At the r2SCAN+rVV10 level, the reaction triazole → C2H2N3* + H* (by N-H scission, opening one of the surface's Si-N bonds; triazole = 1,2,4-triazole) on amorphous Si₃N₄ surface with 4.3 NH₂ nm⁻² and 4.3 NH nm⁻² (1.16 nm² periodic slab model) (remark: its edge-sharing tetrahedra may be unusually reactive; one patch of a glass that a learned potential made; the slab has a lower form) shows a d_H-N (new bond, product state) of 1.01 angstrom and a d_N-Si (new bond, product state) of 1.83 angstrom.
According to r2SCAN+rVV10, the reaction CH3* → CH2* + H* (decomposition of an adsorbed fragment; the group's H moves to a surface N atom that is three or more bonds from its site, and its C atom bonds to a surface Ga atom that is two bonds from its site) at two bonded surface atoms (Ga-CH3 and N-H) on otherwise clean GaN(11-20) (1.14 nm² cell) has a r(H-N), bond formed, in the product geometry of 1.02 angstrom and a r(C-Ga), bond formed, in the product geometry of 2.08 angstrom.
According to r2SCAN+rVV10, the reaction PH3 → PH2* + H* (with the H going to the surface's N or O, opening one of the surface's Si-N bonds) on amorphous Si₂N₂O surface terminated with 1.7 NH₂, 3.4 OH and 3.4 NH groups per nm² (1.18 nm² periodic slab model) (remark: its edge-sharing tetrahedra may be unusually reactive; one patch of a glass that a learned potential made; the slab has a lower form) has a d_H-N (new bond, product state) of 1.01 angstrom and a d_P-Si (new bond, product state) of 2.26 angstrom.
At the r2SCAN+rVV10 level, the reaction SiPh(OMe)3 → C9H13O3Si* + H* (by C-H scission, with the H going to the surface's N; SiPh(OMe)3 = trimethoxy(phenyl)silane) on bare TiN(100) (1.16 nm² cell) shows a d_H-N (new bond, product state) of 1.04 angstrom.